We ran PBEsol on AuRhS2 [R-3m] and found that its calculated band gap is 0.65 eV.

When Cu3Zr [P6_3/mmc] is calculated with AM05, the volume is 14.1 Å³/atom.

When Ag3SeTe5Tl3 [Cm] is calculated with r2SCAN, the calculated band gap is 0.00 eV.

We ran r2SCAN on Ag2PbS3 [Cmc2_1] and found that its lattice constant a is 12.52 Å, its lattice constant b is 7.182 Å, its lattice constant c is 6.806 Å, its density is 5.635 g/cm³, its mean distance to the nearest neighbour is 2.520 Å and its mean distance from Pb to its 4 nearest neighbours is 2.561 Å.

We ran r2SCAN on Ag2SnCl6 [R-3] (remark: doubtful: two programs disagree under PBEsol) and found that its hole mass (harmonic mean over directions) is 3.972 m_e.

We ran PET-OMat-S (machine-learned potential) on CoCu2In2 [P3m1] (external pressure of 4 GPa) and found that its volume is 16.0 Å³/atom.

When HfSe6Sn2 [C2/m] is calculated with HSE12, the calculated smallest direct gap is 1.378 eV.

When Rb2PbCd2Se4 [C2/m] is calculated with PET-OMat-S+D3(BJ) (machine-learned potential), the formation energy is -0.81 eV/atom.

When ScIrRhGa [F-43m] is calculated with PBEsol (remark: without LO-TO splitting), the highest zone-center phonon is 276 cm-1.

When RhSi2Y2 [P4/mbm] is calculated with r2SCAN-L, the volume is 19.1 Å³/atom.

When MgSi [P2_1/m] is calculated with PBEsol, the volume is 18.9 Å³/atom.

We ran SevenNet-l3i5 (machine-learned potential) on BaCCsFO3 [P-6m2] and found that its lowest optical phonon at the zone centre (negative if imaginary) is 56.62 cm⁻¹.

When tetragonal rutile tin dioxide (+2.4% uniaxial deformation along [100]) is calculated with PET-OMat-S+D3(BJ) (machine-learned potential), the energy relative to the unstrained cell is 2.226 meV/atom and the uniaxial stress, positive in tension is 2.748 GPa.

We ran vdW-DF3-opt1 on Hf2S2Se4Ta [P3m1] and found that its formation energy is -1.27 eV/atom.

When ordered CuIn0.5Al0.5Te2 [I-4] is calculated with PBEsol, the elastic constant C33 is 72.77 GPa, the elastic constant C44 is 31.12 GPa, the Poisson's ratio (Hill average) is 0.314, the longitudinal speed of sound in a polycrystal is 3.845 km/s, the transverse speed of sound in a polycrystal is 2.001 km/s and the elastic Debye temperature is 219.1 K.

We ran r2SCAN on AlHfPd5 [P4/mmm] and found that its volume is 15.9 Å³/atom.